DFT results

formula, case, theory, remark, ligand-uptake reaction energy [eV]
fluorinated (1̄11) surface of monoclinic ZrO₂ with 18.0 F atoms per nm², "reaction ZrCl3* + F* + HCl(g) → ZrCl4* + HF(g) at a top Zr atom (originally bonded to 6 F; already out on the surface, 6.4 Å from its lattice site), after surface restructuring, in a cell of 1.33 nm²", r2SCAN+rVV10, "not checked against measurements; a state may be metastable; the surface has many rebuilt forms, and lower ones may exist; the surface is metastable, as it has a lower form", 0.50
GaN(0001) at θ(Cl) = 0.75 ML with respect to top-layer Ga, "reaction Ga(dmae)* + Cl* + Hdmae(g) → Ga(dmae)2* + HCl(g) (dmae = 2-dimethylaminoethoxide) at a top Ga atom (originally bonded to 3 N and 2 Cl), surface area of 1.05 nm² per cell", rev-vdW-DF2//r2SCAN+rVV10, not checked against measurements; a state may be metastable; crowded by its periodic images; the polar slab has an unscreened field, 0.45
ScF₃(100) surface at a six-coordinate site, "reaction ScI2* + F* + HI(g) → ScI3* + HF(g) at a top Sc atom (originally bonded to 6 F), surface area of 1.62 nm² per cell", r2SCAN+rVV10, not checked against measurements; a state may be metastable, 0.88
(1̄11) facet of HfF₄, "reaction Hf(OCH3)3* + F* + Si(CH3)3(OCH3)(g) → Hf(OCH3)4* + SiF(CH3)3(g) at a top Hf atom (originally bonded to 6 F), surface area of 1.78 nm² per cell", r2SCAN+rVV10, not checked against measurements; a state may be metastable, -0.09
chlorinated m-HfO₂(1̄11) with 9.2 Cl/nm², "reaction Hf(CF3COO)* + Cl* + CF3COOH(g) → Hf(CF3COO)2* + HCl(g) at a top Hf atom (originally bonded to 4 O and 3 Cl), surface area of 1.31 nm² per cell", ωB97M-V//r2SCAN+rVV10, not checked against measurements; includes the strain of a crowded layer; may include a rearrangement of the surface, -0.50
six-coordinate site of α-AlF₃(011̄2), "reaction Al* + F* + Al(CH3)3(g) → Al(CH3)* + AlF(CH3)2(g) at a top Al atom (originally bonded to 6 F), surface area of 1.92 nm² per cell", rev-vdW-DF2//r2SCAN+rVV10, not checked against measurements, -0.09